{"compound": "a-InGaZnO₄ model prepared by cooling at 270 K/ps", "system": "O atom (bonded to 3 In; 3.35 Å from the defect) at an O vacancy (charge +2; the missing O was bonded to 1 In and 2 Zn; nearest metals Zn at 2.6 Å, Zn at 2.7 Å, In at 3.1 Å, Zn at 3.5 Å and Ga at 3.6 Å)", "method": "r2SCAN meta-GGA", "remark": "not checked against measurements; a learned potential made the glass; includes a lasting rearrangement of the glass; without the cell's charged background, about 0.2 eV higher per unit of positive charge; with the core hole its sign may differ", "initial-state O 1s binding-energy shift (relative to its element's mean in the defect-free film) [eV]": 0.15, "initial-state O 1s binding-energy shift (relative to the same atom without the defect) [eV]": 0.39}